Formula, Case, Functional, Remark, Mixing enthalpy ΔH_mix with respect to TiSe₂ and ZrSe₂ in the same 2D structure [meV/atom]
ZrTi₂Se₆, 2D sheet, DFT (r2SCAN), doubtful: the cell and its end members may not have kept one structure, 16.46